Relaxed structures from a DFT study of SiH2I adsorbed on Si-terminated Mo3Si(110) precovered with 3.7 N(CH3)2 per nm²

They can include metastable forms and reference structures, such as a clean host or a free molecule. Learned potentials proposed many of the starting structures, and made any amorphous part.

A slab (C10H32IMo48N5Si25), relaxed in rev-vdW-DF2 with the first 32 atoms held:
121
Lattice="11.9807 0 0 -3.9936 11.2955 0 0 0 22.5" pbc="T T F"
Si 5.99 0 6
Si 9.984 1.412 6
Si 1.997 2.824 6
Si 5.99 4.236 6
Si -1.997 5.648 6
Si 1.997 7.06 6
Si 5.99 8.472 6
Si -1.997 9.884 6
Mo 0.499 0.706 6.865
Mo 3.494 0.706 6.865
Mo -0.499 3.53 6.865
Mo 8.486 3.53 6.865
Mo 4.493 6.354 6.865
Mo 7.488 6.354 6.865
Mo 0.499 9.178 6.865
Mo 3.494 9.178 6.865
Mo 7.987 0.706 7.729
Mo 5.99 2.118 7.729
Mo 3.994 3.53 7.729
Mo 1.997 4.942 7.729
Mo 0 6.354 7.729
Mo -1.997 7.766 7.729
Mo 7.987 9.178 7.729
Mo 5.99 10.589 7.729
Mo 1.498 2.118 8.594
Mo 10.483 2.118 8.594
Mo 6.489 4.942 8.594
Mo 9.485 4.942 8.594
Mo 2.496 7.766 8.594
Mo 5.491 7.766 8.594
Mo -1.498 10.589 8.594
Mo 1.498 10.589 8.594
Si 11.968 0.001 9.422
Si 4.005 1.399 9.424
Si 7.988 2.834 9.429
Si 0.003 4.232 9.411
Si 7.969 7.071 9.446
Si 4.012 5.655 9.45
Si 0.003 8.459 9.453
Si 3.986 9.877 9.451
Mo 9.383 0.638 10.335
Mo 6.58 0.771 10.309
Mo 5.455 3.448 10.343
Mo 2.568 3.616 10.284
Mo 1.464 6.288 10.333
Mo -1.451 6.408 10.328
Mo -2.53 9.103 10.322
Mo 6.484 9.293 10.348
Mo 2.002 0.68 11.114
Mo 0.014 2.118 11.105
Mo 9.971 3.541 11.126
Mo 8.004 4.957 11.15
Mo 2.018 9.182 11.137
Mo -0.018 10.555 11.145
Mo 5.996 6.352 11.161
Mo 3.987 7.759 11.172
Mo 4.396 1.952 11.993
Mo 0.415 4.814 11.981
Mo 8.477 7.71 12.046
Mo 7.611 10.711 12.006
Mo 3.552 5.018 12.145
Mo -0.451 7.815 12.113
Mo 7.577 2.263 12.209
Mo 4.421 10.601 12.42
Si 5.994 0.073 12.647
Si 10.028 1.384 12.633
Si 2.029 2.897 12.633
Si 5.993 4.209 12.732
Si 1.985 7.003 12.749
Si 6.075 8.467 12.713
Si -1.956 5.665 12.851
Si -1.995 9.814 12.86
H 7.458 2.376 14.045
N 4.825 4.54 14.123
N 0.885 7.528 14.136
N 5.359 9.271 14.192
H 1.573 9.527 14.245
H 2.695 0.89 14.361
Si 8.1 0.861 14.361
H 4.497 2.454 14.446
H 5.373 6.549 14.373
H 3.611 8.1 14.361
N 9.673 5.23 14.52
H -0.85 3.707 14.605
H 0.5 5.5 14.613
H 7.978 6.473 14.608
N -2.086 10.253 14.576
H 7.149 10.352 14.622
C 1.067 8.786 14.873
C 4.457 3.413 14.993
C 4.996 5.717 14.977
C 4.264 8.709 14.994
C 0.552 6.479 15.11
H -2.91 8.398 15.119
C 6.328 9.84 15.146
C 2.393 0.196 15.156
C 10.318 4.135 15.214
C 8.466 5.665 15.18
H 0.093 9.197 15.165
H 9.189 1.298 15.3
H 7.737 4.829 15.261
H 9.598 3.321 15.425
H 3.431 3.546 15.378
H 4.022 5.99 15.412
H 3.686 9.527 15.444
H -0.425 6.684 15.575
C -2.463 9.285 15.588
H 3.267 0.021 15.814
H 1.603 0.684 15.761
H 5.165 3.335 15.836
H 5.703 5.515 15.803
H 4.666 8.093 15.817
H 1.665 8.622 15.785
H 6.746 9.027 15.763
H 5.832 10.562 15.813
H 1.33 6.43 15.896
H -1.24 4.463 16.185
H 8.669 6.032 16.206
H -1.592 8.954 16.189
H -3.188 9.724 16.297
I 6.427 0.573 16.373

A slab (C10H32IMo48N5Si25), relaxed in rev-vdW-DF2 with the first 32 atoms held:
121
Lattice="11.9807 0 0 -3.9936 11.2955 0 0 0 22.5" pbc="T T F"
Si 5.99 0 6
Si 9.984 1.412 6
Si 1.997 2.824 6
Si 5.99 4.236 6
Si -1.997 5.648 6
Si 1.997 7.06 6
Si 5.99 8.472 6
Si -1.997 9.884 6
Mo 0.499 0.706 6.865
Mo 3.494 0.706 6.865
Mo -0.499 3.53 6.865
Mo 8.486 3.53 6.865
Mo 4.493 6.354 6.865
Mo 7.488 6.354 6.865
Mo 0.499 9.178 6.865
Mo 3.494 9.178 6.865
Mo 7.987 0.706 7.729
Mo 5.99 2.118 7.729
Mo 3.994 3.53 7.729
Mo 1.997 4.942 7.729
Mo 0 6.354 7.729
Mo -1.997 7.766 7.729
Mo 7.987 9.178 7.729
Mo 5.99 10.589 7.729
Mo 1.498 2.118 8.594
Mo 10.483 2.118 8.594
Mo 6.489 4.942 8.594
Mo 9.485 4.942 8.594
Mo 2.496 7.766 8.594
Mo 5.491 7.766 8.594
Mo -1.498 10.589 8.594
Mo 1.498 10.589 8.594
Si 11.968 0.001 9.422
Si 4.006 1.399 9.424
Si 7.988 2.834 9.428
Si 0.004 4.232 9.411
Si 7.969 7.071 9.446
Si 4.013 5.655 9.45
Si 0.003 8.46 9.453
Si 3.986 9.877 9.451
Mo 9.383 0.638 10.335
Mo 6.58 0.77 10.309
Mo 5.455 3.448 10.343
Mo 2.568 3.616 10.283
Mo 1.464 6.288 10.334
Mo -1.451 6.408 10.328
Mo -2.53 9.103 10.322
Mo 6.484 9.293 10.348
Mo 2.002 0.68 11.114
Mo 0.014 2.119 11.105
Mo 9.971 3.54 11.126
Mo 8.004 4.957 11.149
Mo 2.018 9.183 11.137
Mo -0.018 10.555 11.145
Mo 5.997 6.352 11.161
Mo 3.987 7.759 11.173
Mo 4.396 1.952 11.993
Mo 0.415 4.814 11.981
Mo 8.477 7.708 12.046
Mo 7.611 10.711 12.006
Mo 3.553 5.018 12.145
Mo -0.451 7.815 12.112
Mo 7.577 2.263 12.209
Mo 4.421 10.6 12.421
Si 5.994 0.074 12.647
Si 10.028 1.383 12.633
Si 2.029 2.898 12.632
Si 5.994 4.209 12.732
Si 1.986 7.003 12.749
Si 6.076 8.466 12.713
Si -1.955 5.665 12.851
Si -1.994 9.815 12.86
H 7.457 2.376 14.044
N 4.826 4.538 14.123
N 0.887 7.532 14.134
N 5.363 9.27 14.194
H 1.593 9.525 14.241
H 2.648 0.904 14.37
Si 8.098 0.86 14.359
H 4.494 2.453 14.443
H 5.378 6.545 14.375
H 3.616 8.098 14.367
N 9.677 5.228 14.521
H -0.84 3.711 14.605
H 0.501 5.507 14.617
H 7.98 6.468 14.613
N -2.089 10.249 14.578
H 7.155 10.351 14.618
C 1.074 8.793 14.867
C 4.458 3.411 14.991
C 4.999 5.713 14.978
C 4.272 8.707 14.999
C 0.552 6.487 15.111
H -2.892 8.382 15.113
H 0.102 9.215 15.149
C 6.334 9.841 15.144
C 2.375 0.195 15.162
C 10.325 4.133 15.213
C 8.468 5.656 15.181
H 9.184 1.295 15.302
H 7.74 4.819 15.256
H 9.61 3.316 15.42
H 3.434 3.544 15.379
H 4.025 5.987 15.414
H 3.695 9.523 15.453
H -0.425 6.693 15.574
C -2.453 9.272 15.586
H 3.263 0.032 15.802
H 1.585 0.66 15.786
H 5.168 3.329 15.832
H 5.705 5.509 15.803
H 4.677 8.089 15.819
H 1.663 8.627 15.785
H 6.753 9.029 15.762
H 5.84 10.565 15.81
H 1.329 6.439 15.898
H -1.235 4.462 16.185
H 8.669 6.018 16.21
H -1.577 8.948 16.183
H -3.181 9.7 16.298
I 6.421 0.569 16.369

A slab (C10H32IMo48N5Si25), relaxed in rev-vdW-DF2 with the first 32 atoms held:
121
Lattice="11.9807 0 0 -3.9936 11.2955 0 0 0 22.5" pbc="T T F"
Si 5.99 0 6
Si 9.984 1.412 6
Si 1.997 2.824 6
Si 5.99 4.236 6
Si -1.997 5.648 6
Si 1.997 7.06 6
Si 5.99 8.472 6
Si -1.997 9.884 6
Mo 0.499 0.706 6.865
Mo 3.494 0.706 6.865
Mo -0.499 3.53 6.865
Mo 8.486 3.53 6.865
Mo 4.493 6.354 6.865
Mo 7.488 6.354 6.865
Mo 0.499 9.178 6.865
Mo 3.494 9.178 6.865
Mo 7.987 0.706 7.729
Mo 5.99 2.118 7.729
Mo 3.994 3.53 7.729
Mo 1.997 4.942 7.729
Mo 0 6.354 7.729
Mo -1.997 7.766 7.729
Mo 7.987 9.178 7.729
Mo 5.99 10.589 7.729
Mo 1.498 2.118 8.594
Mo 10.483 2.118 8.594
Mo 6.489 4.942 8.594
Mo 9.485 4.942 8.594
Mo 2.496 7.766 8.594
Mo 5.491 7.766 8.594
Mo -1.498 10.589 8.594
Mo 1.498 10.589 8.594
Si -0.005 0.016 9.438
Si 4.007 1.424 9.439
Si 7.997 2.837 9.434
Si -0.008 4.23 9.431
Si 3.996 5.641 9.446
Si 7.974 7.053 9.442
Si 0.004 8.467 9.441
Si 3.976 9.875 9.444
Mo 9.386 0.623 10.312
Mo 6.582 0.772 10.306
Mo 5.476 3.461 10.348
Mo 2.528 3.604 10.341
Mo 1.423 6.279 10.302
Mo -1.435 6.414 10.333
Mo -2.547 9.101 10.305
Mo 6.482 9.288 10.326
Mo 2.018 0.728 11.14
Mo 0.033 2.141 11.15
Mo 9.975 3.531 11.118
Mo 5.985 6.341 11.147
Mo 3.98 7.749 11.124
Mo 0.007 10.616 11.102
Mo 7.99 4.946 11.185
Mo 2.012 9.188 11.162
Mo 8.412 7.683 12.006
Mo 7.597 10.668 12.009
Mo 4.459 2.081 12.059
Mo 0.406 4.798 12.112
Mo 3.516 4.971 12.069
Mo -0.426 7.909 12.077
Mo 7.594 2.231 12.181
Mo 4.398 10.549 12.39
Si 5.989 0.084 12.644
Si 10.021 1.327 12.598
Si 1.922 6.966 12.647
Si 6.036 8.467 12.7
Si -1.995 9.875 12.706
Si -1.95 5.734 12.759
Si 2.009 2.857 12.883
Si 5.97 4.25 12.869
H 7.519 2.259 14.053
N -0.864 5.075 14.125
H 10.049 3.25 14.182
H 3.759 7.596 14.236
N 5.298 9.05 14.243
N -1.279 9.137 14.209
H 7.03 6.564 14.335
H 0.499 10.275 14.27
H 0.977 0.583 14.352
Si 8.172 0.779 14.358
N 1.946 2.43 14.601
N 6.059 4.713 14.579
H -0.048 6.95 14.691
H 8.964 7.997 14.654
C -1.316 3.87 14.84
H 6.909 10.336 14.758
C 4.295 8.233 14.949
C -0.183 9.762 14.955
C 6.947 5.746 15.068
C -0.253 5.966 15.126
C 1.316 1.252 15.157
H 5.228 2.878 15.195
H -0.45 3.283 15.176
H 2.946 4.192 15.181
C -2.252 8.597 15.172
C 6.184 9.667 15.246
H 9.269 1.259 15.276
H 7.973 5.358 15.255
H 0.701 5.537 15.47
H 3.578 8.882 15.474
H 0.389 8.996 15.505
C 2.453 3.317 15.632
C 5.827 3.706 15.598
H 10.058 4.151 15.721
H 4.794 7.582 15.689
H -2.756 9.42 15.711
H -0.558 10.497 15.689
H 2.021 0.701 15.808
H 0.433 1.508 15.778
H 6.733 8.882 15.799
H -1.746 7.964 15.914
H 6.78 3.279 15.969
H -0.92 6.07 16
H 6.569 6.157 16.023
H 5.591 10.245 15.972
H 3.185 2.793 16.274
H 1.636 3.672 16.292
I 6.589 0.2 16.357
H 5.299 4.142 16.466

A slab (C10H32IMo48N5Si25), relaxed in rev-vdW-DF2 with the first 32 atoms held:
121
Lattice="11.9807 0 0 -3.9936 11.2955 0 0 0 22.5" pbc="T T F"
Si 5.99 0 6
Si 9.984 1.412 6
Si 1.997 2.824 6
Si 5.99 4.236 6
Si -1.997 5.648 6
Si 1.997 7.06 6
Si 5.99 8.472 6
Si -1.997 9.884 6
Mo 0.499 0.706 6.865
Mo 3.494 0.706 6.865
Mo -0.499 3.53 6.865
Mo 8.486 3.53 6.865
Mo 4.493 6.354 6.865
Mo 7.488 6.354 6.865
Mo 0.499 9.178 6.865
Mo 3.494 9.178 6.865
Mo 7.987 0.706 7.729
Mo 5.99 2.118 7.729
Mo 3.994 3.53 7.729
Mo 1.997 4.942 7.729
Mo 0 6.354 7.729
Mo -1.997 7.766 7.729
Mo 7.987 9.178 7.729
Mo 5.99 10.589 7.729
Mo 1.498 2.118 8.594
Mo 10.483 2.118 8.594
Mo 6.489 4.942 8.594
Mo 9.485 4.942 8.594
Mo 2.496 7.766 8.594
Mo 5.491 7.766 8.594
Mo -1.498 10.589 8.594
Mo 1.498 10.589 8.594
Si 0.002 0.013 9.42
Si 4.004 1.399 9.439
Si 7.988 2.84 9.443
Si -0.007 4.23 9.427
Si 7.985 7.062 9.448
Si 0.002 8.46 9.449
Si 3.987 9.87 9.418
Si 3.991 5.636 9.476
Mo 9.394 0.64 10.28
Mo 6.579 0.791 10.302
Mo 2.54 3.58 10.33
Mo 1.452 6.282 10.336
Mo -1.461 6.417 10.34
Mo -2.525 9.119 10.331
Mo 6.521 9.276 10.301
Mo 5.455 3.451 10.358
Mo 1.996 0.7 11.142
Mo -0.001 2.098 11.1
Mo 6.002 6.37 11.127
Mo 2.013 9.18 11.108
Mo -0.013 10.572 11.143
Mo 9.961 3.524 11.15
Mo 7.987 4.935 11.165
Mo 3.995 7.757 11.16
Mo 4.399 1.986 12.012
Mo 0.398 4.804 11.991
Mo 7.577 10.684 12.03
Mo 8.484 7.758 12.059
Mo -0.429 7.862 12.095
Mo 3.494 4.958 12.156
Mo 4.428 10.463 12.186
Mo 7.535 2.213 12.263
Si 6.037 0.064 12.623
Si 9.94 1.327 12.598
Si 2.003 6.98 12.745
Si 6.078 8.56 12.672
Si 1.961 2.831 12.85
Si 5.979 4.262 12.762
Si -1.972 5.667 12.84
Si -1.97 9.851 12.886
N 0.937 7.595 14.105
N 4.926 4.753 14.193
H 5.221 6.853 14.198
H 1.618 9.604 14.237
H 0.493 0.724 14.289
H 3.844 0.225 14.422
N 1.271 2.679 14.494
N 9.599 5.393 14.524
H 7.912 6.655 14.477
H 0.335 5.633 14.573
N -1.778 10.201 14.611
Si 4.793 10.575 14.651
H 4.565 2.732 14.771
H -0.92 3.929 14.769
C 0.368 1.62 14.914
H 11.284 1.919 14.855
C 5.001 6.04 14.9
C 1.334 8.771 14.889
C 8.421 5.94 15.148
C 0.484 6.596 15.076
H 8.735 8.79 15.127
C 4.814 3.705 15.224
H 2.209 4.396 15.244
C -0.891 11.202 15.172
I 7.721 1.661 15.268
H 6.121 10.785 15.331
C 10.27 4.42 15.351
H 7.696 5.135 15.386
H 4.026 6.249 15.374
H 2.564 0.805 15.515
H -0.475 6.912 15.516
H 2.191 8.528 15.542
H 0.49 9.078 15.52
C 1.647 3.528 15.609
C -2.566 9.505 15.612
H 9.572 3.643 15.704
H 5.771 6.024 15.692
H 4.041 9.753 15.675
H 5.768 3.606 15.769
H 1.233 6.471 15.88
H 0.568 1.341 15.964
H 4.046 3.975 15.955
H -0.346 10.8 16.045
H 0.758 3.893 16.149
H 8.662 6.464 16.095
H -1.259 4.889 16.25
H -3.183 10.206 16.207
H 2.263 2.973 16.342
H -1.916 8.951 16.319

A slab (C10H30Mo48N5Si24), relaxed in rev-vdW-DF2 with the first 32 atoms held:
117
Lattice="11.9807 0 0 -3.9936 11.2955 0 0 0 22.5" pbc="T T F"
Si 5.99 0 6
Si 9.984 1.412 6
Si 1.997 2.824 6
Si 5.99 4.236 6
Si -1.997 5.648 6
Si 1.997 7.06 6
Si 5.99 8.472 6
Si -1.997 9.884 6
Mo 0.499 0.706 6.865
Mo 3.494 0.706 6.865
Mo -0.499 3.53 6.865
Mo 8.486 3.53 6.865
Mo 4.493 6.354 6.865
Mo 7.488 6.354 6.865
Mo 0.499 9.178 6.865
Mo 3.494 9.178 6.865
Mo 7.987 0.706 7.729
Mo 5.99 2.118 7.729
Mo 3.994 3.53 7.729
Mo 1.997 4.942 7.729
Mo 0 6.354 7.729
Mo -1.997 7.766 7.729
Mo 7.987 9.178 7.729
Mo 5.99 10.589 7.729
Mo 1.498 2.118 8.594
Mo 10.483 2.118 8.594
Mo 6.489 4.942 8.594
Mo 9.485 4.942 8.594
Mo 2.496 7.766 8.594
Mo 5.491 7.766 8.594
Mo -1.498 10.589 8.594
Mo 1.498 10.589 8.594
Si 0.003 0.014 9.437
Si 4 1.418 9.444
Si 7.997 2.84 9.436
Si -0.011 4.224 9.438
Si 3.998 5.643 9.449
Si 0.008 8.478 9.431
Si 3.987 9.875 9.442
Si 7.976 7.053 9.46
Mo 9.421 0.617 10.3
Mo 6.572 0.777 10.309
Mo 5.456 3.47 10.345
Mo 2.522 3.599 10.344
Mo 1.436 6.265 10.292
Mo -1.444 6.413 10.323
Mo -2.537 9.115 10.32
Mo 6.526 9.251 10.329
Mo 2.011 0.72 11.148
Mo 9.974 3.526 11.124
Mo 3.988 7.751 11.127
Mo 2.004 9.186 11.15
Mo 0.004 10.619 11.135
Mo 0.017 2.129 11.163
Mo 7.981 4.941 11.175
Mo 5.983 6.34 11.19
Mo -0.437 7.878 11.992
Mo 7.586 10.667 12.009
Mo 4.453 2.079 12.051
Mo 7.552 2.19 12.074
Mo 0.404 4.829 12.11
Mo 3.511 4.972 12.07
Mo 8.455 7.737 12.057
Mo 4.421 10.457 12.152
Si 9.932 1.319 12.639
Si 1.923 6.963 12.64
Si 6.059 0.086 12.675
Si -1.99 5.719 12.745
Si 6.035 8.503 12.749
Si -1.983 9.859 12.819
Si 1.998 2.86 12.881
Si 5.95 4.207 12.862
N -0.898 5.184 14.141
N 5.165 9.36 14.156
H 10.458 3.163 14.267
H 3.502 8.052 14.254
H 0.879 0.702 14.429
H 7.006 6.353 14.439
H 0.208 10.906 14.426
N -1.522 9.718 14.531
N 1.941 2.498 14.615
N 6.236 4.405 14.596
H -0.365 7.196 14.59
H 6.874 10.539 14.606
C -1.252 3.994 14.927
C 4.116 8.667 14.922
H 8.815 8.48 14.98
H 5.484 2.498 15.078
H 3.115 4.174 15.102
C -0.461 6.22 15.091
C 5.997 10.107 15.112
C 1.161 1.43 15.202
C 6.885 5.556 15.186
C -0.362 10.321 15.16
H 3.465 9.408 15.416
C 6.036 3.326 15.548
H -0.393 3.699 15.544
H 0.522 5.954 15.514
C -2.409 9.095 15.496
C 2.504 3.403 15.597
H 9.876 4.207 15.601
H 7.891 5.303 15.581
H 0.307 9.546 15.585
H 5.416 10.936 15.552
H 0.231 1.796 15.681
H 4.564 8.014 15.694
H 7.002 2.927 15.918
H -1.194 6.312 15.913
H 6.347 9.439 15.921
H 1.741 0.911 15.985
H 6.288 5.951 16.033
H -0.652 10.995 15.989
H -2.937 9.852 16.11
H 1.717 3.915 16.19
H -1.842 8.447 16.187
H 3.145 2.854 16.312
H 5.464 3.682 16.425
